Computed values

[DFT-r2SCAN] Li₂PdH₂ (I4/mmm) (remark: without LO-TO splitting): highest-frequency Γ mode without LO–TO splitting = 1824 1/cm
[r2SCAN+rVV10] ordered NiSeBr₀.₅Cl₀.₅ (Pmm2) (remark: has imaginary modes; without LO-TO splitting): highest-frequency Γ mode without LO–TO splitting = 326 1/cm
[DFT-r2SCAN] Ti3Ni4Bi4 (I-42m) (remark: without LO-TO splitting): highest-frequency Γ mode without LO–TO splitting = 256 1/cm
[DFT-r2SCAN] Ag2BeGeSe4 (I-4) (remark: without LO-TO splitting): highest-frequency Γ mode without LO–TO splitting = 463 1/cm
[DFT-r2SCAN] K3LaTe2O9 (P63/mmc) (remark: has imaginary modes; without LO-TO splitting): highest-frequency Γ mode without LO–TO splitting = 825 1/cm
[DFT-r2SCAN] YRuSi (Pnma) (remark: without LO-TO splitting): highest-frequency Γ mode without LO–TO splitting = 354 1/cm
[DFT-r2SCAN] CuAu-I-type MnPd (remark: without LO-TO splitting): highest-frequency Γ mode without LO–TO splitting = 224 1/cm
[r2SCAN+rVV10] SmBr3 (Cmcm) (remark: without LO-TO splitting): highest-frequency Γ mode without LO–TO splitting = 177 1/cm